Calculated properties

According to r2SCAN+SOC, the (100) tetragonal AuCu2Zn surface in I4/mmm (d_slab = 7.5 Å) has a WF of 4.51 eV.
At the SevenNet-0 (machine-learned potential) level, monoclinic Bi3SbTe2 in C2/c (remark: doubtful: it relaxed to a cell whose proportions differ from the given one's by over 8%) shows an incompressibility of 43 GPa.
According to PET-OMat-S (machine-learned potential), a neutral Pd vacancy in ZrPd3 in Pm-3m (32-atom cell, Pd-rich) has a formation energy E_f of 2.37 eV.
According to PBEsol, the (100) surface of KNa2VSe4 in I-42m (11.2 Å film) has a CBM depth below vacuum of 4.62 eV.
At the r2SCAN+rVV10 level, a neutral Sn-on-S antisite (Sn_S) (site 4 of 4) in monoclinic TiSnPt2S8 in P2/m (simulation box of 24 atoms) (remark: doubtful: the moment doesn't fit the electron count, so bands are partly filled on this k-mesh) shows a total magnetic moment per cell of 0.741 μB and a max. atomic spin moment ms of 0.364 μB.
According to r2SCAN+SOC, the (111) cubic radium fluoride surface in Fm-3m (d_slab = 11.0 Å) has a calculated lowest direct bandgap of 6.260 eV.
When undoped Ag2GeTe3 (phase not stated) is measured, the band gap is 0.25 eV (electrical). According to PBE0, Si substituting for Ge in Ag2GeTe3 in Cc (1 in 6) (remark: doubtful) has a calculated width of the largest electronic gap close to EF of 1.139 eV and a calculated E_LUMO − E_HOMO of 1.139 eV.
According to PBEsol, trigonal NdAlGe2 in P-3m1 has a density ρ of 6.127 g/cm³, an average nearest-neighbor distance of 2.652 Å, a cell parameter a of 4.223 Å, a lattice constant c of 11.11 Å and a mean Ge–neighbor distance (3 nearest neighbors) of 2.531 Å.
At the mBEEF level, monoclinic Y4N2S2Se in C2/m shows a calculated lowest direct bandgap of 1.992 eV.
At the r2SCAN+SOC level, a Si substitutional on Ge (Si_Ge) in orthorhombic Ta2Ge in Pnma (site fraction 1/8) (remark: doubtful: it includes the strain energy of another functional's geometry) shows an energy of substitution of -0.60 eV.
According to r2SCAN+rVV10, the (110) surface of Cd2OTe in I-42d (6.1 Å film) has an ionization potential of 5.44 eV.
At the HSE06 level, triclinic MgAu8Ga2 in P-1 (remark: doubtful) shows an average DOS within approximately ±0.4 eV of the Fermi level of 0.206 states/eV per atom.